compound	symmetry	system	theory	result
Ag	Fm-3m	In-Mn pair (In on Ag's site and Mn on Ag's site), 108-site supercell, 4.11 Å apart, on lattice sites 4.11 Å apart, sharing 4 host neighbours	r2SCAN meta-GGA	local magnetic moment on In 0.00 μB; local magnetic moment on Mn 4.31 μB
Co	Fm-3m	indium impurity atom on the (111) facet, (332) vicinal, no reconstruction, step B (close-packed, triangular microfacet), 11.3 Å terraces, In_ad on the terrace (fcc hollow), 1 In/7.3 Å of step	GGA-PBEsol	local magnetic moment on In 0.1 μB